Task: estimate the r2SCAN+rVV10 with HSE06 band edges result for Fd-3m Lu2Ti2O7(100) on a Pca21 ZrO2(100) substrate.
Answer: valence offset (film less substrate) -0.68 eV and conduction offset (film less substrate) -1.91 eV